First-principles data

Q: What does HSE06 give for O interstitial near the amorphous HfO2/amorphous Al2O3 interface (0.9 Å into the amorphous HfO2 from interface 1, bonded to 1 Hf + 1 O at charge +2, bonded to 2 Al + 1 Hf at charge -2) (remark: one site in one model; a metastable level; not converged with the cell's size; its depth differs with its charge; this method missed its lab check)?
A: The E(-1/-2) − E_V, with E_V of amorphous HfO2 is 1.25 eV, the thermodynamic transition level (-1/-2), energy below the conduction band minimum of amorphous HfO2 is 4.31 eV, the E(-1/-2) − E_V, with E_V of amorphous Al2O3 is 1.40 eV and the thermodynamic transition level (-1/-2), energy below the conduction band minimum of amorphous Al2O3 is 4.03 eV.